{"compound": "Pt2SSe2Te", "space_group": "#8", "system": "N at the S position (site 1 of 2), 1 in 6", "method": "rVV10", "mean density of states in a window of roughly ±0.4 eV centred on E_F [states/eV per atom]": 0.288}
{"compound": "Y3Ag2Al", "space_group": "#12", "method": "LDA", "mean density of states in a window of roughly ±0.4 eV centred on E_F [states/eV per atom]": 0.844}
{"compound": "FeCo3Pd2(10-10) surface", "space_group": "#164", "system": "9.1 Å film", "method": "HSE", "magnetic moment per atom [Bohr magnetons per atom]": 1.64}
{"compound": "Nb3Au2", "space_group": "#139", "method": "HISS", "mean density of states in a window of roughly ±0.2 eV centred on E_F [states/eV per atom]": 0.491}
{"compound": "Fe5Pt", "space_group": "#166", "method": "HSE", "remark": "not the ground state; doubtful: it includes the strain energy of another functional's geometry", "heat of formation [eV/atom]": 0.37}
{"compound": "Ca5As3", "space_group": "#193", "system": "Sr at the Ca position (14-fold site), 1 in 20", "method": "GGA-PBEsol", "energy of substitution [eV]": 0.20}
{"compound": "In6AlP7", "space_group": "R3m", "method": "r²SCAN", "lattice parameter a [angstrom]": 4.132, "cell parameter along the c axis [angstrom]": 70.93}
{"compound": "CaMo2O6", "space_group": "#12", "method": "r²SCAN", "calculated density [g/cm3]": 3.929, "mean NN distance [angstrom]": 1.881, "lattice parameter a [angstrom]": 10.46, "b-axis length [angstrom]": 3.874, "cell parameter along the c axis [angstrom]": 7.138, "∠(a, c) of the conventional cell [°]": 106.6}
{"compound": "Nb8Rh(110) surface", "space_group": "#139", "system": "13.7 Å film", "method": "r²SCAN", "mean density of states in a window of roughly ±0.2 eV centred on E_F [states/eV per atom]": 0.871}
{"compound": "SrZn5", "space_group": "#191", "system": "Zr at the Sr position, 1 in 6", "method": "SOGGA", "mean density of states in a window of roughly ±0.4 eV centred on E_F [states/eV per atom]": 0.384}
{"compound": "Li6Nb2PO6", "space_group": "P1", "system": "far pair", "method": "GGA-PBEsol", "remark": "doubtful", "calculated largest spacing between adjacent energy levels near the Fermi level [eV]": 1.009}
{"compound": "NaNdO2", "space_group": "#141", "method": "PBEsol+SOC", "magnetic moment per atom [Bohr magnetons per atom]": 0.74}
{"compound": "IrIn3(110) surface", "space_group": "#62", "system": "13.9 Å film", "method": "r2SCAN+SOC", "E_vac − E_F [eV]": 4.24}
{"compound": "AuAsTe4(010) surface", "space_group": "#12", "system": "4.2 Å film", "method": "r2SCAN+SOC", "E_vac − E_F [eV]": 4.26}
{"compound": "germanium(IV) sulfide(100) surface", "space_group": "#43", "system": "6.4 Å film", "method": "BEEF-vdW", "ionization potential (IP) [eV]": 5.89}
{"compound": "2H-tungsten telluride", "system": "two-dimensional crystal, 4 layers", "method": "r2SCAN+rVV10", "mean NN distance [angstrom]": 2.726, "thickness d from the bottommost to the topmost atom [angstrom]": 24.96, "average spacing between adjacent layers [angstrom]": 7.119}
{"compound": "WMo2Cr", "space_group": "#99", "system": "Ta at the W position, 1 in 8", "method": "r²SCAN", "energy of substitution [eV]": -0.49}
{"compound": "Co3PdNi2(110) surface", "space_group": "#123", "system": "5.3 Å film", "method": "GGA-PBEsol", "magnetic moment per atom [Bohr magnetons per atom]": 1.25}
{"compound": "FeCoSi(10-10) surface", "space_group": "#189", "system": "5.1 Å film", "method": "r2SCAN+SOC", "remark": "doubtful: it includes the strain energy of another functional's geometry", "surface formation energy [J/m^2]": 2.61}
{"compound": "TaNbCu3Al3", "space_group": "#99", "system": "neutral Al-on-Nb antisite, 32-atom cell", "method": "PBEsol+DMFT", "largest long-lived d-shell local moment in the paramagnetic state [Bohr magnetons]": 0.241, "largest instantaneous d-shell magnetic moment [Bohr magnetons]": 1.798}
{"compound": "aluminum monotelluride", "space_group": "#12", "method": "r2SCAN+D3(BJ)", "polycrystalline shear modulus in the Voigt-Reuss-Hill approximation [GPa]": 15.52, "Young's modulus E in the Hill approximation [GPa]": 38.43, "Poisson's ratio (Hill)": 0.238}
{"compound": "ilmenite-type magnesium metastannate", "method": "GGA-PBEsol", "V/N [Å³/atom]": 11.3}
{"compound": "Sr2MgAu4Si3", "space_group": "P-4m2", "system": "Ni substituting for Si (4-fold site), 1 in 12", "method": "HSE", "remark": "doubtful", "energy of substitution [eV]": 1.23}
{"compound": "BaCu2Sb2(100) surface", "space_group": "#129", "system": "9.3 Å film", "method": "GGA-PBEsol", "mean density of states in a window of roughly ±0.2 eV centred on E_F [states/eV per atom]": 0.428}
{"compound": "rutile stannic oxide", "space_group": "#136", "system": "Ni at the Sn position, 1 in 8", "method": "mBJ", "calculated E_gap (HOMO-LUMO) [eV]": 1.189}
{"compound": "AgCuAl", "space_group": "P21/m", "system": "(010) surface, 11.0 Å film", "method": "r²SCAN", "surface formation energy [J/m^2]": 1.05}
{"compound": "Pb2SnSSe2(100) surface", "space_group": "#44", "system": "8.5 Å film", "method": "HSE", "electron affinity (EA) [eV]": 3.34}
{"compound": "Mg4Rh2AuCu", "space_group": "#166", "system": "neutral missing Cu atom, 32-atom cell", "method": "r²SCAN", "mean outward relaxation of the nearest neighbours around the defect [angstrom]": -0.071, "greatest distance moved by any host atom [angstrom]": 0.092}
{"compound": "Mg2Hg4S2TeSe3", "space_group": "#8", "method": "MACE-MPA-0 (machine-learned potential)", "heat of formation [eV/atom]": -0.54}
{"compound": "LaCrF6", "space_group": "#225", "method": "GGA-PBEsol", "polycrystalline shear modulus in the Voigt-Reuss-Hill approximation [GPa]": 30.78, "Young's modulus E in the Hill approximation [GPa]": 82.29, "single-crystal elastic constant C11 [GPa]": 212.8, "single-crystal elastic constant C12 [GPa]": 19.73, "single-crystal elastic constant C44 [GPa]": 10.65, "maximum site-projected spin moment [Bohr magnetons]": 2.490}
{"compound": "VIr8Ni2", "space_group": "P-1", "system": "Cu substituting for Ir (site 4 of 4), 1 in 24", "method": "HSE12", "mean density of states in a window of roughly ±0.4 eV centred on E_F [states/eV per atom]": 0.584}
{"compound": "Pb4SSeTe2(010) surface", "space_group": "#12", "system": "11.0 Å film", "method": "GGA-PBEsol", "calculated lowest direct band-gap energy E_dir [eV]": 0.337}